crystal & space group & case & theory & result \\
\hline
Cd2Be2S3Se & Amm2 & at 7.5 GPa & PBEsol & lowest optical phonon at the zone centre (negative if imaginary) 38.11 cm⁻¹; mean electronic relative permittivity 6.398; long-wavelength refractive index (mean over directions) 2.529 \\
Zn3S2Te & I-4m2 & - & PET-OMat-S (machine-learned potential) & lowest optical phonon at the zone centre (negative if imaginary) 56.36 cm⁻¹; mean lattice thermal conductivity at 300 K 8.832 W/(m K); lattice thermal conductivity across the c axis at 300 K 10.04 W/(m K); mean lattice thermal conductivity at 300 K with a single isotope of each element 9.166 W/(m K) \\
Sn₃HfO₈ & P4̄m2 & uniaxial [001] strain of -0.5% & r2SCAN & lowest optical phonon at the zone centre (negative if imaginary) 45.90 cm⁻¹; mean electronic relative permittivity 3.784; long-wavelength refractive index (mean over directions) 1.945; birefringence (extraordinary less ordinary index) 0.023 \\
Ti6AgTe2 & P-62m & - & PET-OMAD-S (machine-learned potential) & lowest optical phonon at the zone centre (negative if imaginary) 88.03 cm⁻¹ \\